Computed values

When YMnRh2 (space group #47) is calculated with DFT-PBEsol, the total magnetic moment per atom is 0.00 Bohr magnetons per atom.
We ran PBEsol+SOC on UZnGa (space group #194) and found that its total magnetic moment per atom is 0.64 Bohr magnetons per atom.
When W2Co2Ni3 (space group #65) is calculated with DFT-HSE06, the total magnetic moment per atom is 0.83 Bohr magnetons per atom.
When Hf2FeCo6 (space group C2/m) (+3% biaxial strain in the (010) plane) is calculated with PBEsol+SOC, the total magnetic moment per atom is 0.89 Bohr magnetons per atom.
We ran PBEsol+SOC on C14 PuOs2 and found that its total magnetic moment per atom is 1.27 Bohr magnetons per atom.
When FrKMnF5 (space group Pmmm) (+1.8% shear strain between [001] and [100]) is calculated with AK13, the total magnetic moment per atom is 0.00 Bohr magnetons per atom.
We ran DFT-HSE06 on BaSr2FeO5 (space group #71) (in the ferromagnetic phase) (remark: doubtful: the k-mesh, or the interpolation on it, may be too coarse) and found that its total magnetic moment per atom is 0.27 Bohr magnetons per atom.
We ran DFT (LDA) on Sr2MnWO6 (space group P21/c) (remark: not the ground state) and found that its total magnetic moment per atom is 0.50 Bohr magnetons per atom.